Simulation summary

compound  theory  remark  result
amorphous Zr$_{55}$N$_{23}$W$_{22}$  r²SCAN  a learned potential made the glass  density ρ 8.959 g/cm^3; mean coordination number (MCN) 11.0; average bond length 2.915 Å; formation energy -0.568 eV/atom
amorphous Si74K26 oxide  r2SCAN+rVV10  a learned potential made the glass  density ρ 2.267 g/cm^3; E 42.0 GPa; cation coordination number (mean) 4.68; average bond length 2.088 Å; formation energy -2.86 eV/atom
amorphous Co80B14C6  r²SCAN  a learned potential made the glass  density ρ 8.390 g/cm^3; mean coordination number (MCN) 11.9; average bond length 2.399 Å; formation energy 0.116 eV/atom
amorphous 74.3SiO$_2$-14.3K$_2$O-11.4GeO$_2$ (mol%)  r2SCAN+rVV10  a learned potential made the glass  density ρ 2.468 g/cm^3; E 47.9 GPa; cation coordination number (mean) 4.64; average bond length 2.067 Å; formation energy -2.74 eV/atom